harmonic transition-state theory on RPBE//rev-vdW-DF2 predicts that HCHO* → HCO* + H* on Rh(111) at a MeCp precoverage of 1.9 nm⁻² (A = 1.57 nm²) (remark: any barrier to entering the layer is left out) has a log10 of the reaction probability per collision from the gas (300 °C, if the layer doesn't block it) of -2.7.

r2SCAN ΔSCF on r2SCAN+rVV10 geometries gives an I atom (in I3Ti; bonded to Ti; one of 3 alike) of reacted TiI4 (split into ClI3Ti (with Cl from the slab, with no bond to the surface) and I (on Si)) on Si(100)-(2×1), with one Cl on each dimer atom (coverage 0.85 per nm²) (remark: its lab check passed, but had no case like this; other products may be lower; less sure, as electrons probably drifted into a level that the hole pulls down) a core-level I 3d5/2 binding energy (from the vacuum level of the adsorbate-free surface, calibrated to one measured line) of 625.42 eV.

r2SCAN+rVV10 predicts that the reaction H* + H* → H2(g) (recombinative desorption) at two top atoms that face each other across a trough (In-H and As-H) on otherwise clean InAs(110) (1.57 nm² cell) has a zero-point correction to the activation barrier of -0.09 eV and a zero-point correction to the reaction energy (to the separated products) of -0.09 eV.

PBEsol on r2SCAN+rVV10 geometries predicts that a short-circuited RuO2(100)/Hf0.5Zr0.5O2(001)/RuO2(100) capacitor with O-terminated electrodes and monoclinic P21/c Hf0.5Zr0.5O2 (8 cation planes thick, ordered alloy, clamped to the polar phase's lattice, twofold axis a along the polar phase's long axis, rutile RuO2 strained to fit the film, abrupt single-domain model) (remark: not checked against measurements) has an out-of-plane electric field in the film (magnitude) of 0.0 MV/cm.

PBEsol predicts that the band of the bend of OH bonded to Al, Ga and In (the higher in wavenumber of 2 such; one mode per cell) at the reacting site after the step O-H* + O-AlMe2* → (O)2AlMe* + CH4 (earlier: AlMe3 monomer binds at O-H and loses Me as CH4) on amorphous InGaZnO4 with 6.9 OH per nm² (1.2 nm² cell) (remark: not checked against measurements; one small patch, and a learned potential made the glass; another conformer than in r2SCAN+rVV10; the product may have lower forms) has an infrared intensity (per cell, field normal to the surface) of 20 km/mol.

DD-PBE0 on r2SCAN geometries gives a single interstitial Rh atom in a-MgSiO3 (q = +3 e, Fermi level in mid-gap, arithmetic mean over the global-minimum sites of the cells) (remark: not checked against measurements; a learned potential made the glass) a solution energy (against a free Rh atom) of -0.66 eV.

binary-encounter-Bethe (BEB) theory on Hartree-Fock orbitals with an ωB97M-V threshold gives gaseous GeF(hmds) (name: (bis(trimethylsilyl)amido)fluorogermanium) (remark: not checked against measurements) a total electron-impact ionization cross section at 70 eV of 28.6 Å², a total electron-impact ionization cross section at 100 eV of 27.8 Å², a total electron-impact ionization cross section at 200 eV of 22.0 Å², a total electron-impact ionization cross section at 500 eV of 12.8 Å² and a total electron-impact ionization cross section at 1000 eV of 7.76 Å².

RPBE//rev-vdW-DF2 gives the reaction 5 Mo((CH3)3CN)2(N(CH3)2)2(g) + Si3H8(g) → Mo5Si3(s) + 10 CH3C(CH2)CH3(g) + 20 HCN(g) + 29 H2(g) (remark: this method missed its lab check, putting depositions too far uphill) an electronic reaction energy of 32.56 eV, a reaction free energy with each gas at 1 bar (200 °C) of -10.48 eV, a reaction free energy with each gas at 1 bar (300 °C) of -17.89 eV and a reaction free energy with each gas at 1 bar (400 °C) of -25.34 eV.